When Sc2Zr2OsPt3 (space group Pn-3m) is calculated with r2SCAN, the D_calc is 12.16 g cm⁻³, the signed distance to the hull of all other phases (positive above) is 130 meV atom⁻¹, the E_coh is 6.56 eV per atom and the D(EF) is 0.66 per eV per atom.

When Fe2Al (space group P-3m1) is calculated with r2SCAN, the D_calc is 6.23 g cm⁻³, the signed distance to the hull of all other phases (positive above) is -31 meV atom⁻¹, the E_coh is 4.53 eV per atom and the D(EF) is 0.37 per eV per atom.

We ran PBE0 on LiTaOF4 (space group Imm2) and found that its theoretical Eg is 7.18 eV.

We ran r2SCAN+rVV10, from the Fermi surface on lanthanum ruthenium iodide (La2Ru2I) (space group P63/mmc) and found that its mean free-carrier plasma frequency ωpl is 1.85 eV.

When lanthanum thallium carbide (La3TlC) (space group Pm-3m) is calculated with r2SCANh, the net magnetization is 0.00 μB per atom.

When KNO2 (space group Imm2) is calculated with r2SCAN, the D_calc is 1.86 g cm⁻³. As measured, KNO2 (phase not stated) has a density of 1.9 g/cm³ (293 K, from specific gravity).

When RhO(OH) (space group R3m) (compare: structure) is calculated with RPBE, the volume V from the Hammer–Hansen–Nørskov functional (RPBE) is 9.86 Å^3/atom and the RPBE formation energy is -0.683 eV per atom.

We ran HSE06 on MgNb2O6 (magnesium niobate) (space group Pbcn) and found that its net magnetization is 0.00 μB per atom.